[HSE06] Be19N12S (space group P63/mmc): calculated band gap = 4.45 eV
[r2SCAN] Heusler TiMnCo2: calculated band gap = 0.00 eV
[r2SCAN] Nb4V3Mn11 (space group P-3m1): calculated band gap = 0.00 eV
[GW (G₀W₀@r2SCAN)] KLaAg6Sc3SbO12 (space group P312), start: r²SCAN: calculated band gap = 2.90 eV
[r2SCAN] W2Be3Si (space group P63/mmc): calculated band gap = 0.00 eV
[r2SCAN+rVV10] LiGdHfO4 (space group Pnma): calculated band gap = 4.75 eV
[DD-r2SCANH with spin-orbit coupling] monoclinic TlGaSe2 (space group C2/c): calculated band gap = 1.91 eV [measured: band gap 1.95 eV (monoclinic, indirect)]
[r2SCAN+rVV10] YRu2O5 (space group P-1), without spin polarization: calculated band gap = 0.00 eV
[r2SCAN+U] LuVO3 (space group Pnma): calculated band gap = 1.03 eV
[r2SCAN] TiMn7Ni8Sb8 (space group F-43m): calculated band gap = 0.00 eV
[r2SCAN] CoIr (space group Pnma): calculated band gap = 0.00 eV
[r2SCAN+U+rVV10] Y2MgSnO6 (space group P21/c), without spin polarization: calculated band gap = 5.00 eV